| Formula | Space group | System | Functional | Remark | Formation energy [eV] |
|---|---|---|---|---|---|
| Y2NiAl8 | P4/mmm | neutral missing yttrium atom (v_Y), 33-atom supercell, referenced to the pure elements | PBEsol | - | 2.7 |
| Al8P6AsSb | Amm2 | neutral missing aluminum atom (v_Al) (next to 1 As and 3 P), 32-atom supercell, referenced to the pure elements | r2SCAN+SOC | doubtful: it includes the strain energy of another functional's geometry | 4.9 |
| tetragonal barium tungsten oxide | - | neutral oxygen interstitial (O_i), 24-atom supercell, referenced to the pure elements | r2SCAN | - | 1.2 |
| Ba8Pt5 | Amm2 | neutral Ba vacancy (9-fold site), 26-atom cell, Pt-rich | HSE06 | doubtful: it includes the strain energy of another functional's geometry | 0.2 |
| hexagonal hafnium diboride | - | neutral boron interstitial (B_i), 24-site supercell, μ_Hf at the Hf-rich limit | PBEsol | - | 8.6 |
| Au3In2Sb | C2/m | neutral Sb vacancy, 36-atom cell, from the pure elements | PET-OMAD-S (machine-learned potential) | - | 1.1 |
| In3AlP3Sb | Cm | neutral hydrogen interstitial defect (H_i), 32-atom supercell, referenced to the pure elements | vdW-DF3-opt2 | doubtful: it includes the strain energy of another functional's geometry | 1.2 |
| UAuCu4 | F-43m | neutral Cu-on-U antisite, 24-atom cell, from the pure elements | r2SCAN | not the ground state; doubtful: it includes the strain energy of another functional's geometry | -0.8 |
| InAl2BN4 | P-42m | neutral missing aluminum atom (v_Al), 64-atom supercell, referenced to the pure elements | r2SCAN | - | 7.2 |
| YSc4AlN6 | P2/m | neutral missing nitrogen atom (v_N) (site 4 of 4), 24-atom supercell, referenced to the pure elements | r2SCAN | - | 4.3 |
| MgLa14Bi | P4/mmm | neutral La vacancy (site 3 of 5), 32-atom cell, from the pure elements | r2SCAN+D3(BJ)+SOC | doubtful: it includes the strain energy of another functional's geometry | 1.4 |
| YPd5Si | P4/mmm | neutral antisite silicon on the palladium sublattice (Si_Pd) (11-fold site), 28-atom supercell, referenced to the pure elements | LDA | doubtful: it includes the strain energy of another functional's geometry | 1.5 |
| InGa4PSb4 | R3m | neutral Ga interstitial, 30-atom cell, from the pure elements | r2SCAN | - | 1.9 |
| V6PtGa | Pm-3 | neutral V vacancy, 32-atom cell, from the pure elements | r2SCAN | - | 2.5 |
| CsRbK2Cl4 | P2/m | neutral missing rubidium atom (v_Rb), 32-atom supercell, referenced to the pure elements | r2SCAN | - | 5.6 |
| V3Pd4 | P6/mmm | neutral missing vanadium atom (Va_V), 28-site supercell, μ_Pd at the Pd-rich limit | r2SCAN | - | 1.1 |
| ScHf5N6 | C2/m | neutral missing nitrogen atom (v_N) (site 1 of 2), 36-atom supercell, referenced to the pure elements | r2SCAN+SOC | doubtful: it includes the strain energy of another functional's geometry | 3.7 |
| Pt2Pd3Cu | P4/mmm | neutral missing platinum atom (v_Pt), 54-atom supercell, referenced to the pure elements | PET-OMAD-S (machine-learned potential) | - | 1.5 |
| Mg3IrCu2 | P-3m1 | neutral Mg vacancy (next to 7 Cu, 1 Ir and 6 Mg), 48-atom cell, from the pure elements | r2SCAN+rVV10+SOC | doubtful: it includes the strain energy of another functional's geometry | 1.3 |
| Ta2WSe2Te4 | P3m1 | neutral missing tantalum atom (v_Ta) (site 2 of 2), 36-atom supercell, referenced to the pure elements | rVV10 | - | 1.3 |
| MgZnGa4O8 | R3m | neutral missing oxygen atom (v_O) (next to 3 Ga and 1 Mg), 28-atom supercell, referenced to the pure elements | TM | doubtful: it includes the strain energy of another functional's geometry | 4.9 |
| Mo2STe3 | P-6m2 | neutral missing molybdenum atom (v_Mo) (site 2 of 3), 36-atom supercell, referenced to the pure elements | MACE-MPA-0 (machine-learned potential) | doubtful: it includes the strain energy of another functional's geometry | 1.9 |
| manganese metagermanate | Cmcm | neutral antisite germanium on the manganese sublattice (Ge_Mn), 30-atom supercell, referenced to the pure elements | r2SCAN-L | not the ground state; doubtful: it includes the strain energy of another functional's geometry | 1.8 |
| In4NAs3 | P-4m2 | neutral N interstitial, 32-atom cell, from the pure elements | vdW-DF2 | doubtful: it includes the strain energy of another functional's geometry | 1.6 |
| CuCdAlS3 | Cm | neutral missing aluminum atom (v_Al), 36-atom supercell, referenced to the pure elements | optB88-vdW | doubtful: it includes the strain energy of another functional's geometry | 4.3 |
| BaCa2Ti2H14 | I4/mmm | neutral missing hydrogen atom (v_H) (4-fold site), 38-atom supercell, referenced to the pure elements | PET-OMat-S (machine-learned potential) | - | 0.5 |
| YScInAl | F-43m | neutral missing yttrium atom (v_Y), 32-atom supercell, referenced to the pure elements | PET-OMAD-S (machine-learned potential) | - | 1.3 |
| Ta2WVS8 | Imm2 | neutral missing sulfur atom (Va_S) (site 2 of 4), 24-atom supercell, referenced to the pure elements | r2SCAN+rVV10+SOC | doubtful: it includes the strain energy of another functional's geometry | 3.3 |
| Mg2Sc6C | Fm-3m | neutral missing magnesium atom (v_Mg), 36-atom supercell, referenced to the pure elements | PET-OMat-S (machine-learned potential) | - | 2.0 |
| Pb2SnSe2Te | P3m1 | neutral antisite tin on the lead sublattice (Sn_Pb) (next to 3 Se and 3 Te), 24-atom supercell, referenced to the pure elements | HSE06 | doubtful: the cells may differ in a second way, such as a distortion that only some of them made, so their differences needn't come from the stated change | 0.4 |
| Ag2Cu7Al3 | Imm2 | neutral Ag-on-Al antisite (next to 2 Ag and 10 Cu), 36-atom cell, from the pure elements | PET-OMat-S (machine-learned potential) | - | 0.9 |
| cadmium hexafluorozirconate | Fm-3m | neutral antisite cadmium on the zirconium sublattice (Cd_Zr), 32-atom supercell, referenced to the pure elements | r2SCAN | - | 14.2 |